Calculated properties

compound  symmetry  system  functional  remark  quadrupole coupling eQVzz/h of ¹¹⁵In [MHz]  net spin on the atom (in its Voronoi cell) [electrons]
bixbyite In2O3  -  F_i, charge 0, spin 1/2, about C1 symmetry, nucleus: In with 6 O at 2.12 to 2.27 Å, 2.27 Å from the atom with the most spin  DD-PBE0 on HSE06 geometries  -  124  -0.004
GaInO4Zn  P2/m  (W_In–Va_Zn) defect complex, Ga and Zn ordered in rows, charge +2, spin 1/2, on the In site with 6 O at a mean 2.19 Å, about C1 symmetry, nucleus: In with 6 O at 2.13 to 2.29 Å, 3.27 Å from the atom with the most spin  r²SCAN on HSE06 geometries  not fully relaxed  188  -0.002